{"formula": "Cs3OBr", "sg": "P63/mmc", "xc": "r2SCAN+rVV10", "ΔE_f [eV/atom]": -1.58}
{"formula": "Ge2 La1 Ni1 Pd1", "sg": "P4/nmm", "xc": "r²SCAN", "ε_2^inter(0.5 eV)": 64, "ε_2^inter(0.75 eV)": 43, "ε_2^inter(1 eV)": 28, "ε_2^inter(1.25 eV)": 24, "ε_2^inter(1.5 eV)": 16, "ε_2^inter(2 eV)": 13}
{"formula": "VMnRuPt", "sg": "Pmmm", "xc": "r²SCAN", "mean V Bader volume [Å^3]": 9.7, "mean Mn Bader volume [Å^3]": 10.3, "mean Ru Bader volume [Å^3]": 16.8, "mean Pt Bader volume [Å^3]": 19.3}
{"formula": "1212-type TlBa2PrCu2O7", "xc": "r²SCAN", "Pugh's ratio B/G": 1.95, "longitudinal acoustic velocity [km s⁻¹]": 5.05, "v_t [km s⁻¹]": 2.78, "Debye velocity [km s⁻¹]": 3.10, "Debye characteristic temperature [K]": 376, "κ_ph,min [W m⁻¹ K⁻¹]": 0.98}
{"formula": "PtC8H12S4", "sg": "P-1", "xc": "r2SCAN+rVV10", "single-crystal elastic constant C24 [GPa]": 9.6, "single-crystal elastic constant C25 [GPa]": -3.8, "single-crystal elastic constant C26 [GPa]": -8.3, "single-crystal elastic constant C34 [GPa]": 0.9, "single-crystal elastic constant C35 [GPa]": -0.4, "single-crystal elastic constant C36 [GPa]": 0.3}
{"formula": "Sc4Pd2CuAu", "sg": "R-3m", "xc": "r²SCAN", "mean Sc Bader volume [Å^3]": 11.1, "mean Pd Bader volume [Å^3]": 25.7, "mean Cu Bader volume [Å^3]": 21.2, "mean Au Bader volume [Å^3]": 27.6}
{"formula": "Ca2PdZn7", "sg": "P-4m2", "xc": "r²SCAN", "volume-normalised absorption cross-section of a small spherical particle in water over 400–700 nm [μm²/μm³]": 27, "volume-normalised absorption cross-section of a small spherical particle in water over 700–1350 nm [μm²/μm³]": 2.3}
{"formula": "Ca2 Mg1 Sn5", "sg": "Pbam", "xc": "r²SCAN", "DOS(E_F) (with SOC) [per eV per atom]": 0.42}
{"formula": "Am1 I6 Mn1", "sg": "C2/m", "xc": "r2SCAN+U+rVV10", "shortest Mn–I bond length [Å]": 2.89, "shortest Am–I bond length [Å]": 3.03}
{"formula": "CaY2PdO6", "sg": "P21/c", "xc": "r²SCAN", "occupation n_4d per Y atom": 1.2, "DOS-weighted average of E − E_VBM over occupied Y 4d states [eV]": -2.78, "occupation n_4d per Pd atom": 7.8, "DOS-weighted average of E − E_VBM over occupied Pd 4d states [eV]": -3.59, "occupation n_2p per O atom": 5.0, "DOS-weighted average of E − E_VBM over occupied O 2p states [eV]": -2.31}
{"formula": "Ir1 La4 Te3", "sg": "Cmmm", "xc": "r2SCAN+rVV10", "B_0 [GPa]": 60}
{"formula": "Ca1 Cu1 Lu1 Se3", "sg": "Cmcm", "xc": "r²SCAN", "electron density-of-states effective mass [m_e]": 0.82, "effective conduction band density of states (300 K) [cm⁻³]": 1.9e+19, "splitting between the lowest and second-lowest conduction bands [eV]": 0.36, "effective mass of holes [m_e]": 0.88, "hole DOS effective mass [m_e]": 1.2, "effective valence band density of states (300 K) [cm⁻³]": 3.3e+19}